{"formula": "a-SiO2 (4.1 OH/nm²)", "case": "band of the rock of CH3 bonded to Si (mixed with the antisymmetric Si-C stretch of CH3 bonded to Si; motion of the slab's own bonds; the 3rd highest in wavenumber of 3 such; 3 modes per cell) at the reacting site after the step O-H* + SiMe3Cl → O-SiMe3* + HCl, in-plane cell area of 1.5 nm²", "xc": "DFT (PBEsol)", "remark": "not checked against measurements; one small patch, and a learned potential made the glass; the product may have lower forms; less sure, as it couples to atoms that were held", "infrared intensity (per cell, field normal to the surface) [km/mol]": 42}
{"formula": "slab of Si(001) with an otherwise unterminated 2×1 surface", "case": "band of the Si-Cl stretch of Cl bonded to Si (mixed with the motion of the slab's own bonds; one mode per cell) at the reacting site before the step Cl* + H* → HCl(g) (at neighbouring atoms of two dimers in one row (Si-Cl and Ge-H)), in-plane cell area of 2.4 nm²", "xc": "rev-vdW-DF2", "remark": "not checked against measurements", "infrared intensity (per cell, field normal to the surface) [km/mol]": 24}